Computed values

formula	symmetry	case	theory	remark	result
adlayer of vtms on Al/Cu-terminated η2-CuAl(001) (axes b < c < a)	-	1.48 nm² cell, vtms: vinyltrimethylsilane, SiC5H12	rev-vdW-DF2	not checked against measurements; the surface itself rearranges; a forced packing, past saturation	integral adsorption energy per adsorbate at 3.4 nm⁻² (negative if bound) -0.78 eV
O vacancy near the interface of HfO2/SiO2 on Si(001) (model 2)	-	2.0 Å into the amorphous HfO2 from interface 3, the second interface of SiO2 with HfO2, at a site bonded to 3 Hf	HSE	one site in one model; one charge is only metastable; the defect moves or rebonds away from this site; a nearby site is lower; a lower state of another sort isn't counted; a lower structure may be missing; this method missed its lab check; includes rebonding	configuration-coordinate difference ΔQ between the +2 and +1 charge states 23.2 amu^½ Å
m-HfO₂	-	sulfur–lutetium complex (S_O–Lu_Hf), charge 0, spin 1/2, on the O site with 3 Hf at a mean 2.08 Å, about C1 symmetry, nucleus: S with 2 O at 2.35 to 2.57 Å, 3 Hf at 2.44 to 2.76 Å and 1 Lu at 2.89 Å, part of the defect and with the most spin	r²SCAN on HSE06 geometries	this charge is never the stable one	CQ(³³S) -29.4 MHz; N↑ − N↓ in the atom's Voronoi cell 0.539 electrons
amorphous multicomponent oxide with In, Ga and Zn cations in a mole ratio of 2:1:3	-	O atom (bonded to 3 In at 2.10 to 2.23 Å), defect-free, quenched sample 3	r²SCAN	such values missed their lab check; a learned potential made the glass	nuclear quadrupole coupling constant C_Q of ¹⁷O 2.31 MHz; EFG tensor asymmetry 0.70
amorphous multicomponent oxide with In, Ga and Zn cations in a mole ratio of 5:1:6	-	Zn atom (bonded to 4 O; 3.17 Å from the defect) at an O vacancy (charge +2; the missing O was bonded to 2 In and 2 Zn; nearest metals Zn at 2.1 Å, In at 2.2 Å, In at 2.3 Å, Zn at 2.4 Å and Zn at 3.2 Å)	r²SCAN	not checked against measurements; a learned potential made the glass; without the cell's charged background, about 0.2 eV higher per unit of positive charge; with the core hole its sign may differ	initial-state Zn 1s core-level shift (CLS) from the mean Zn binding energy in the defect-free film 0.36 eV; initial-state zinc 1s core-electron binding energy minus that of the same atom without the defect 0.23 eV
a shorted capacitor of polar (Pca21) Hf0.5Zr0.5O2 (001) between VO2-ended SrVO3(001) electrodes	-	8 cation planes thick, ordered alloy, cubic perovskite SrVO3 strained to fit the film, abrupt single-domain model, polarization counted from cubic fluorite	PBEsol on r²SCAN+rVV10 geometries	the same calculation in HSE06 missed its lab check; the electrode is strained by up to 6.8%; an electrode reconstructed; sensitive to spin	EF − EV at the interface that the polarisation points towards 1.48 eV
Si(100)-(2×1), with one NH2 and one H on each dimer, and every NH2 on the same side of the row	-	surface Si atom (bonded to N and 2 Si, and to O of the adsorbate; 1.6 Å below the adsorbate-free surface's top heavy atom) beside reacted CO2 (inserted into a surface Si-Si bond), coverage 0.85 per nm²	r²SCAN+rVV10	other products may be lower	internuclear distance of the silicon-nitrogen bond 1.71 Å; length of the Si–Si bond 2.35 Å; Si–O bond length to the adsorbate 1.69 Å
amorphous Ga2O3	-	O atom (bonded to 3 Ga; 2.44 Å from the defect) at an O vacancy holding one H (charge -1; as H on metal; the missing O was bonded to 3 Ga; nearest metals Ga at 1.9 Å, Ga at 2.0 Å, Ga at 2.2 Å, Ga at 3.0 Å and Ga at 3.2 Å)	r²SCAN	such values missed their lab check; a learned potential made the glass; metals trap two of the electrons	nuclear quadrupole coupling constant C_Q of ¹⁷O 4.40 MHz; EFG tensor asymmetry 0.72
interstitial N at the coherent interface of C54 TiSi2(001) with O-terminated α-quartz SiO2(0001)	-	one solute atom per 0.59 nm², matched at 1:1 surface cells, rotated by 0.1°, SiO2 strained by -2.9% and -3.4%, with a the shortest axis and c the longest	r²SCAN	not checked against measurements; an idealized interface, with no sites tried inside the SiO2; the host has moments that may be an artifact; the conductor would break within itself first; the fracture surfaces are metastable; the bare oxygen-rich face may have a lower form	E_seg,FS (interstitial site in bulk TiSi₂, solute on the TiSi₂ fracture surface, negative if favourable) -2.56 eV
Ti	P6₃/mmc	zinc at a substitutional site (Zn_Ti)	r²SCAN	not checked against measurements	solution energy of Zn relative to bulk Zn -0.32 eV
Si₂N₂O	Cmc2₁	nitrogen–boron complex (N_O–B_Si), charge +1, spin 1/2, about C1 symmetry, nucleus: Si with 1 O at 1.60 Å and 3 N at 1.70 to 1.81 Å, 2.68 Å from the atom with the most spin	HSE	the isotropic part lacks core polarization	isotropic hyperfine constant a(²⁹Si) -47.0 MHz; ²⁹Si dipolar hyperfine coupling T (A∥ = a_iso + 2T) -4.46 MHz
gas-phase silylation MoO2(acac)2 + SiH2Cl2 → MoO2(SiHCl2)(acac) + Hacac	-	Hacac: acetylacetone (enol), acac: acetylacetonate	ωB97X-D3(BJ)	a species has a lower, rearranged form	ΔS_rxn at 298 K and 1 bar 30.0 J/(mol K); ΔZPE of reaction 5.4 kJ/mol
In adatom on Au(111)	-	-	r²SCAN+rVV10	-	energy change on exchange with a top-layer atom 0.373 eV
MoOCl₄(ads) on bare cubic-phase TaN(100), distorted	-	coverage 0.65 per nm², intact	RPA@PBEsol//r²SCAN+rVV10	not checked against measurements; partly dissociated, with a bond stretched by over 18%; the thin slab distorts; the surface is metastable, as it has a lower form; at best metastable, as a reacted form is lower in r2SCAN+rVV10	Ead (negative values indicate attraction to the surface) -7.26 eV
amorphous MoN with one added Y atom	-	relaxed from the largest voids, mean over sites	r²SCAN	not checked against measurements; a learned potential made the glass; the glass settled further at some sites	solution energy referenced to bulk Y -2.60 eV
wurtzite AlN	-	yttrium–boron complex (Y_Al–B_Al), charge 0, atom: B with 3 N at 1.47 to 1.55 Å, part of the defect	r²SCAN ΔSCF	such values missed their lab check, which had only other elements	B 1s core-level binding energy shift relative to substitutional B on the Al site in charge state 0 -0.20 eV; initial-state B 1s binding-energy shift with respect to the B_Al defect with charge 0 -0.34 eV; final-state relaxation contribution to the B 1s BE shift (reference: B on the Al sublattice at charge 0) 0.14 eV